Simulation summary

Within WC, orthorhombic ordered Mg₀.₂Zn₀.₈S₀.₆Se₀.₄ in Imm2, No. 44 (remark: doubtful: it includes the strain energy of another functional's geometry) is found to have a formation energy of -0.85 eV per atom.
tetragonal Ca₄SbS₂Cl in I4/mmm, No. 139 was studied in DFT-PBEsol, where its formation energy equals -1.82 eV per atom.